* MgZnSe2 (P-4m2): PBEsol (remark: without LO-TO splitting) ω_max(Γ) 303 cm^-1